Computed values

gaseous PdMe⁻, anion of: methylpalladium by ωB97M-V//ωB97X-D3(BJ) → spin multiplicity of the ground state 1
gaseous WO(NH2)⁺, cation of: amidooxotungsten by ωB97M-V//ωB97X-D3(BJ) (remark: a ground state's spin is unsure) → spin multiplicity of the ground state 3
gaseous RhCp(N2)⁻, anion of: (cyclopentadienyl)(dinitrogen)rhodium by ωB97M-V//ωB97X-D3(BJ) → spin multiplicity of the ground state 2
gaseous VH3, name: vanadium trihydride by ωB97M-V//ωB97X-D3(BJ) → spin multiplicity of the ground state 3